Simulation summary

Crystal & Space group & Case & Method & Remark & Result \\
\hline
Ir(111) with no preadsorbed species & - & band of the bend of IrH bonded to 9 Ir (the lower in wavenumber of 2 such; one mode per cell) at the reacting site after the step Pt(MeCp)Me3 → C9H15Pt* + H* (Pt(MeCp)Me3 dissociates at a C-H bond of the ring's methyl), cell area 1.0 nm² & DFT-PBEsol & such values missed their lab check in r2SCAN+rVV10; the product may have lower forms & harmonic wavenumber 374 cm-1 \\
4H-silicon carbide & - & (P(Si) + Ti(Si)) complex, 4H polytype, charge 0, spin 1/2, on the quasi-cubic site of Si and the quasi-cubic site of Si, about C1 symmetry, nucleus: Ti with 4 C at 2.02 to 2.11 Å, part of the defect and with the most spin & DFT-HSE06 & - & net spin on the atom (in its Voronoi cell) 0.812 electrons; net s spin on the atom (in its PAW sphere) 0.008 electrons; net p spin on the atom (in its PAW sphere) 0.005 electrons; net d spin on the atom (in its PAW sphere) 0.750 electrons \\
bare (110) face of NiAl & - & C atom (bonded to H and 2 C, and to Ni of the surface) of adsorbed MgCp2 (with a ligand detached from its metal), at a coverage of 1.08/nm² & RPBE ΔSCF on r²SCAN+rVV10 geometries & its lab check passed, but had no case like this; partly dissociated, with a bond stretched by over 18% & core-level C 1s binding energy (from the Fermi level, calibrated to one measured line) 284.04 eV \\
reactant-complex minimum on the gas-phase potential energy surface for the protolysis ZrF4 + HN(CH3)2 → Zr(N(CH3)2)F3 + HF & - & singlet state & r²SCAN-D4//ωB97X-D3(BJ) & not checked against measurements & enthalpy at 298 K relative to the separated reactants -108.3 kJ/mol \\
bare tetragonal SrTiO3(001), TiO2-ended & - & ordered monolayer of the amine C12H27N (R-NH2 → RNH2*, R = dodecyl), packing density 3.3 molecules/nm², 1 per supercell & rev-vdW-DF2 & - & number of gauche bonds in the tails 0 per cell; mean number of bonds to the surface 1 per molecule; bond length from the molecule's N to the surface's Ti 2.24 Å \\
TaCl5 adsorbed on the fluorinated m-ZrO2(-111) surface with a surface F density of 18.0 nm⁻² & - & adsorbed without dissociation, 0.75/nm² & r²SCAN+rVV10 & the surface is metastable, as it has a lower form; a bond of the surface opens & net Bader charge on the adsorbate 0.10 e; vacuum level shift on adsorption -0.38 eV \\
hydrogen at the coincidence-lattice interface between Ru(0001) and the O-terminated (0001) face of α-quartz SiO2 & - & most favourable interstitial site, a single solute atom per 0.82 nm², 13:4 in-plane cell ratio, misoriented by 13.9°, SiO2 strained -0.9%/-0.9% & DFT-r2SCAN & not checked against measurements; an idealized interface, with no sites tried inside the SiO2; includes a shift of the silica, which depends on the coverage & segregation energy from an interstitial site in bulk Ru (negative if bound) -1.33 eV \\
GeO2 in the amorphous state & - & one triplet O2 molecule, at one cell's bottleneck, in a ring of 7 Ge and 7 O atoms, centred 2.33 Å from the nearest atom of the undisturbed glass, closest contact O to O 2.65 Å & PBE0-D3(BJ) on r²SCAN+rVV10 geometries & not checked against measurements; a learned potential made the glass; the search can miss sites where the gas takes an electron or reacts & barrier to permeation (highest point of the easiest path through the glass, relative to the free gas) 0.41 eV; barrier to diffusion (highest point of the easiest path through the glass, relative to the lowest site) 0.60 eV \\
hydroxylated wurtzite-phase ZnO(10-10) carrying 3.0 terminal and 3.0 bridging OH with 3.0 co-adsorbed H2O per nm² & - & B atom (in BCl2; bonded to 2 Cl, and to 2 O of the surface) of the adsorbed product of the step O-H* + BCl3 → O-BCl2* + HCl, at a coverage of 0.75/nm² & HSE06 ΔSCF on r²SCAN+rVV10 geometries & its lab check passed, but had no case like this; the product may have lower forms & core-level B 1s binding energy (from the vacuum level of the adsorbate-free surface, calibrated to one measured line) 197.62 eV \\
H-covered InP(001)-2×2 & - & reaction In(CH3)3(g) + H* → In(CH3)2* + CH4(g) (exchange with a surface group; the molecule's C atom bonds to the surface group's H atom, and the rest of the molecule stays on the surface) at a surface P atom, one H on each dimer, 1.39 nm² cell & rev-vdW-DF2//r²SCAN+rVV10 & not checked against measurements & activation barrier (from the adsorbed state) 0.79 eV; transition-state energy (relative to the separated reactants) -0.06 eV; reverse barrier (from the adsorbed products) 1.70 eV \\
the aqueous cleavage of the Si-N bond of Si(NH2)3-NH2 (a cluster model of silicon nitride) by HF2⁻ & - & 1 further explicit water, etchant at 1 mol/L, associative path & PBE0-D3(BJ)/SMD//B3LYP-D4 & this method missed its lab check; with so few waters the barrier may be far off; ωB97M-V's Si-N barriers are far below those from measured etch rates & Gibbs energy barrier at 25 °C (largest rise from the reactants or any minimum reached first) 61.2 kJ/mol; log10 of the Eyring rate per bond in s⁻¹ (25 °C, 1 mol/L of etchant) 2.1 \\
amorphous In-Ga-O with In:Ga = 3:1 & - & O atom (neighbours Ga at 1.86 Å (which has 4 O), In at 2.05 Å (4 O), In at 2.37 Å (6 O); 2.42 Å from the defect) at an O vacancy (charge 0; the missing O was bonded to 2 In and 1 Ga; nearest metals In at 1.6 Å, Ga at 1.6 Å, In at 2.3 Å, In at 3.2 Å and Ga at 3.5 Å) & HSE06 on r²SCAN geometries & such values missed their lab check; a learned potential made the glass & quadrupole coupling C_Q of ¹⁷O 5.55 MHz; field-gradient asymmetry η 0.33 \\
diamond-cubic Ge & Fd-3m & Bi on Ge's site next to a vacancy of Ge, in its lowest form at each charge & DFT-HSE06 & the spin is unsure & change in formation energy at a hydrostatic volume change of -1.5% (charge -1, Fermi level at the valence band top) -40 meV; change in formation energy at a hydrostatic volume change of +1.5% (charge -1, Fermi level at the valence band top) 25 meV; change in formation energy at -2% biaxial strain in the (001) plane in the most favourable orientation (charge -1, Fermi level at the valence band top) -291 meV; change in formation energy at +2% biaxial strain in the (001) plane in the most favourable orientation (charge -1, Fermi level at the valence band top) -211 meV; change in formation energy at -1% strain under uniaxial stress along [110] in the most favourable orientation (charge -1, Fermi level at the valence band top) -104 meV; change in formation energy at +1% strain under uniaxial stress along [110] in the most favourable orientation (charge -1, Fermi level at the valence band top) -50 meV \\
acid hydrolysis of the Ge–O bond in the GeO2 cluster model Ge(OH)3-OGe(OH)3 by aqueous H3O⁺ & - & associative pathway, 6 additional explicit waters, etchant concentration 1 mol/L & ωB97M-V/C-PCM//B3LYP-D4 & this method missed its lab check; probably too high, as the hydronium must stay beside the bond & Gibbs energy barrier at 25 °C (largest rise from the reactants or any minimum reached first) 54.2 kJ/mol; log10 of the Eyring rate per bond in s⁻¹ (25 °C, 1 mol/L of etchant) 3.3 \\
ScAl & Pm-3m & Mo diffusion via vacancies, substituting for Al, as a complex with a vacant Al site & PBEsol on r²SCAN geometries & not checked against measurements; the whole cell distorts, so it may depend on the cell's size; an upper bound; activation energies built on it missed their lab check & migration barrier (in all three dimensions) 2.76 eV; top of the highest hop in which the guest moves (above the lowest guest-vacancy pair) 2.58 eV \\
α-cristobalite SiO2(101) surface with 4.9 single silanol groups per nm² & - & band of the rock of CH3 bonded to Si (mixed with the antisymmetric Si-C stretch of CH3 bonded to Si; the 2nd highest in wavenumber of 3 such; 2 modes per cell) at the reacting site before the step O-SiMe3* + InMe3 → O-InMe2* + SiMe4 (earlier: SiMe3(NMe2) binds at O-H and loses NMe2 as HNMe2), cell area 1.6 nm² & DFT-PBEsol & not checked against measurements & infrared intensity (per cell, field normal to the surface) 0.0 km/mol \\
bromellite (beryllia) & - & (Li(Be) + V(Be)) complex, most favourable atomic arrangement for each defect charge & DFT-r2SCAN & the pair may not be bound; not checked against measurements & relaxation volume (charge -2, Fermi level at the valence band top) 8.8 Å³; relaxation volume (charge -2, Fermi level at the conduction band bottom) -7.0 Å³; slope of the formation energy with tensile biaxial strain in the (001) plane (charge -2, Fermi level at the valence band top) -405 meV/%; slope of the formation energy with tensile strain under uniaxial stress along [100] (charge -2, Fermi level at the valence band top) -153 meV/% \\
c-indium(III) oxide & - & Ru(In) defect, In(S6) site, +2 charge state, 3 unpaired electrons, without free-carrier scattering, defect density 1×10^20 cm^-3 & PBEsol (partly with r²SCAN force constants) + T-matrix and Boltzmann transport & the same calculation in r2SCAN missed its lab check on dopants that give free carriers; the defect's scattering is probably a little low; leaves out scattering by the defect's spin or reorientation; the change in the bonds probably reaches beyond the atoms calculated & lattice thermal conductivity at 300 K (free paths limited by boundaries to 20 nm) 3.33 W/(m K); lattice thermal conductivity at 300 K (free paths limited by boundaries to 100 nm) 5.53 W/(m K); lattice thermal conductivity at 300 K (free paths limited by boundaries to 1000 nm) 9.36 W/(m K) \\
the aqueous oxidation of the Cd-Se bond of Cd(OH)(H2O)2-SeH (a cluster model of CdSe) by H2O2 & - & 3 further explicit waters, etchant at 1 mol/L, an alternative to the lowest path found, multistep oxidation & ωB97M-V/C-PCM//B3LYP-D4 & this method missed its lab check; the vibrations don't confirm a saddle; probably too high, as this functional overestimates saddles with a long O-O bond; the metal has fewer neighbors than in many solids, so may react far more easily than its film; the metal may hold too few waters; ωB97M-V's barriers on metals are below measured ones & Gibbs energy barrier at 25 °C (largest rise from the reactants or any minimum reached first) 125.2 kJ/mol \\
VN (vanadium mononitride) & P-6m2 & Rh diffusion via vacancies, substituting for N, as a complex with a vacant N site & DFT-r2SCAN & - & Bader charge of Rh (at the transition state) -0.83 e; magnetic moment of Rh (at the transition state) 0 μB; relaxation volume (at the transition state) 17.6 Å³; shortest Rh-V distance (at the transition state) 2.15 Å; shortest Rh-N distance (at the transition state) 2.28 Å \\
oxygen vacancy with H added, close to the interface between Al2O3 and As-terminated In0.5Ga0.5As(001) & - & a-Al2O3 region, 1.8 Å from interface 1 (top face of As-terminated In0.5Ga0.5As(001) facing Al2O3) & DFT-HSE06 & one site in one model; the carrier is trapped on other atoms nearby; not checked against measurements & binding energy (positive if bound) relative to a free H atom (charge +1 before and after) 3.32 eV \\
amorphous 1:1:2 indium-gallium-zinc oxide & - & O atom (bonded to 3 In and 1 Zn; 3.77 Å from the defect) at interstitial H (charge -1; as a hydroxyl; nearest metals Zn at 2.5 Å, Zn at 2.6 Å, Zn at 2.6 Å, Zn at 2.6 Å and In at 2.7 Å) & LAK on r²SCAN geometries & such values missed their lab check; a learned potential made the glass; it may ionize in a larger cell; metals trap two of the electrons, and in HSE06 such forms are almost never as stable as charge +1; includes a lasting rearrangement of the glass & quadrupole coupling C_Q of ¹⁷O 1.69 MHz \\
decomposition of MoN(PF3)* to Mo(PF3)* + N* on the Mo/N-terminated (001) surface of β-Mo2N & - & - & harmonic transition-state theory on optB88-vdW//rev-vdW-DF2 & the same calculation in rev-vdW-DF2 missed its lab check on barriers & log10 of the backward rate constant in s⁻¹ (300 °C, per site at unit coverages) 5.2 \\
(V_N + O) near the interface of polar-oriented GaN with overlying Si3N4 & - & GaN(0001)/a-Si3N4, Ga face, interface 1, distance 1.2 Å into a-Si3N4 & DFT-HSE06 & one site in one model; not checked against measurements & binding energy (positive if bound) relative to a free O atom (charge +1 before and after) 8.70 eV; binding energy (positive if bound) relative to a free O atom (Fermi level at the VBM of GaN) 6.99 eV; binding energy (positive if bound) relative to a free O atom (Fermi level at mid-gap of GaN) 8.70 eV; binding energy (positive if bound) relative to a free O atom (Fermi level at the CBM of GaN) 7.89 eV \\